DFT results

Within HSEsol, Ba2TeSeS2 in Pm is found to have a computed band gap of 1.2 eV.
A neutral Ti-on-Ga antisite defect in trigonal Ti2Ru3Ga intermetallic in P-3m1 (36-atom supercell) was studied in r²SCAN+SOC, where its density of states within about 0.4 eV of the Fermi level equals 0.475 states/eV per atom.
Within PBEsol, a neutral Ti vacancy in TiTaRuCo5 in Pmm2 (32-atom cell) is found to have a density of states within about 0.4 eV of the Fermi level of 1.363 states/eV per atom, a spin polarisation near the Fermi level of -11.95 %, a net spin moment of the cell of 5.12 μB and a largest spin moment on one atom of 0.634 μB.
trigonal Ca2Pd4InSn intermetallic in P-3m1 was studied in r²SCAN+SOC, where its volume equals 21 Å³ per atom.